DFT results

the Ta(110)/ThO2(110) interface was studied in r2SCAN+rVV10, where its interface spacing equals 2.33 Å. Within r2SCAN+rVV10, cubic SrTiO3(100) deposited on tetragonal SmSF(001) is found to have a work of separation (WoS) of 0.86 J m-2, a shortest interatomic distance across the interface of 2.62 Å and an interface dipole barrier of 0.46 eV. cubic Ir(100) deposited on cubic HfPdSn(100) was studied in r2SCAN+rVV10, where its shortest interatomic distance across the interface equals 2.60 Å and its interface dipole barrier equals 1.39 eV. the orthorhombic YF3(010)/tetragonal ZrO2(100) heterojunction was studied in r2SCAN+rVV10 with HSE06 band edges, where its valence band step from ZrO2 to YF3 equals -2.22 eV and its conduction band step from ZrO2 to YF3 equals 2.41 eV. Within r2SCAN with hybrid band edges, the GaN–a-Zr0.7Nb0.3O1.31N0.56 interface (remark: a learned potential made the glass) is found to have a VBO (barrier for holes) of 0.144 eV. Within r2SCAN+rVV10, wurtz-stannite Cu2MgSiS4(110) deposited on orthorhombic ScAlN2(100) [wurtzite (11-20)] is found to have a work of separation (WoS) of 1.43 J m-2, a shortest interatomic distance across the interface of 1.74 Å and an interface dipole barrier of 1.04 eV. the cubic GaSb(100)/hexagonal GdInO3(10-10) heterojunction was studied in r2SCAN+rVV10 with HSE06 band edges (remark: 4f levels left out), where its valence band step from GdInO3 to GaSb equals 2.88 eV and its conduction band step from GdInO3 to GaSb equals -0.04 eV. Within HSE06 with r2SCAN's spin-orbit shift, ZrSe2/MoxW1−xSe2 (x = 0.75) bilayer is found to have a calculated energy gap of Mo0.75W0.25Se2 of 1.776 eV and a calculated energy gap of ZrSe2 of 1.075 eV.